Simulation summary

Cs2(OH)I (space group P21/m) | r2SCAN+rVV10 | calculated least direct gap with spin-orbit coupling: 3.91 eV
monoclinic RbLi2Ga2B3O9 (space group P2/c) | r2SCAN meta-GGA | mean Bader charge (Rb): 0.89 e | mean Bader charge (Li): 0.90 e | mean Bader charge (Ga): 1.98 e | mean Bader charge (B): 2.42 e | mean Bader charge (O): -1.54 e
hexagonal lanthanum iridium gallium silicide La3IrGa3Si2 (space group P-62m) | r2SCAN meta-GGA | unscreened plasma energy of free electrons: 2.62 eV | least unscreened plasma energy over polarisations: 2.29 eV | lowest plasmon: 13.87 eV | sunlight absorbed by an opaque piece: 48 % | daylight through a 10 nm film: 17 % | width of hyperbolic range: 0.02 eV
GdYW2Si2C (space group Cm) | r2SCAN meta-GGA | calculated band gap with spin-orbit coupling: 0.00 eV